Crystal, System, Functional, Remark, Magnitude of the in-plane relative cation–anion displacement in the middle of the slab [Å], Size of the out-of-plane polar shift between the cation and anion sublattices in the middle of the film [Å]
vacuum-separated HfO₂ (010) slab containing 6 cation layers and constructed from the monoclinic structure (space group P21/c), each face with 2 extra O in peroxide form per 26 Å² surface cell, r2SCAN+rVV10, not checked against measurements, 0.058, 0.000
"substrate-free Hf₀.₅Zr₀.₅O₂ film 12 cation layers thick, cut parallel to the (112) plane of the tetragonal P42/nmc crystal", "indexing cell: 3.6 × 3.6 × 5.2 Å, cation order: alternating Hf/Zr planes, adsorbates: none", r2SCAN+rVV10, not checked against measurements; it may have no barrier to the lower form; only metastable, 0.026, 0.000
vacuum-separated ZrO₂ (1̄01) slab containing 8 cation layers and constructed from the monoclinic structure (space group P21/c), "+1.5% in-plane biaxial strain, unpassivated", r2SCAN+rVV10, not checked against measurements, 0.041, 0.000